First-principles data

SrFe2As2 (space group #139), neutral V_Sr, 25-atom supercell | r²SCAN (remark: doubtful: the cells may be in different spin or electronic states, so their differences needn't come from the stated change) | electronic DOS in a window of about ±0.4 eV centered on the Fermi energy 0.783 states/eV per atom | spin polarisation of the electronic states near the Fermi level -30.86 % | total spin magnetic moment of the cell 24.27 μ_B | largest local spin magnetic moment μ_spin 2.478 μ_B
In2GaSb3 (space group #156) | r²SCAN+SOC (remark: doubtful) | electronic DOS in a window of about ±0.4 eV centered on the Fermi energy 0.033 states/eV per atom